Simulation summary

Rh₂HfLa in #123 / DFT-HSE06 / Debye temperature derived from elastic moduli 195.3 K
Pb₃Mo₂Sb in #42 / DFT-HSE06 / Debye temperature derived from elastic moduli 293.9 K
BiTaLi₂O₆ in #146 / DFT-PBEsol / Debye temperature derived from elastic moduli 488.7 K
YSr₂Ba in #123 / DFT-PBEsol / Debye temperature derived from elastic moduli 143.1 K
Al₅GaAs₅Sb in #156 / DFT-PBEsol / Debye temperature derived from elastic moduli 347.3 K
Ba3S2Te in P-3m1 / AM05 / Debye temperature derived from elastic moduli 217.0 K
Al₃BN₂P₂ in #115 / DFT-PBEsol / Debye temperature derived from elastic moduli 786.5 K
ordered Zr₀.₅Hf₀.₅N in #59 / DFT-r2SCAN / Debye temperature derived from elastic moduli 580.7 K
V₃ZrC₄ in #47 / DFT-PBEsol / Debye temperature derived from elastic moduli 827.8 K
Cu₂SrSiS₄ in #121 / HISS / Debye temperature derived from elastic moduli 301.0 K
Ni₃CoTa₂ in #166 / EAM (force field) / Debye temperature derived from elastic moduli 334.3 K
Zr₃Te₂Se in #155 / vdW-DF-C09 / Debye temperature derived from elastic moduli 342.3 K